Task: estimate the PBE0-D3(BJ)//ωB97X-D3(BJ) result for the product complex of the gas-phase protolysis Ir(EtCp)(chd) + CH3OH → Ir(CH3O)(chd) + EtCpH (singlet; EtCpH: 1-ethylcyclopentadiene, chd: 1,3-cyclohexadiene) (remark: not checked against measurements).
Answer: ΔH_298 with respect to the isolated reactants 81.7 kJ mol⁻¹